First-principles data

1. Ti on Ga's site near the interface of amorphous Al2O3 on β-Ga2O3(-201), 2.3 Å into β-Ga2O3 from interface 1: TASK (remark: one site in one model) thermodynamic transition level ε(+1/0) relative to the β-Ga2O3 VBM 3.30 eV
2. an O vacancy near the interface of amorphous SiO2 on β-Ga2O3(-201), 1.2 Å into the β-Ga2O3 from interface 2, at a site bonded to 3 Ga + 1 Si: TASK (remark: one site in one model; a metastable level in HSE06; not converged with the cell's size; the same calculation in HSE06 missed its lab check) thermodynamic transition level ε(+2/+1) relative to the β-Ga2O3 VBM 3.26 eV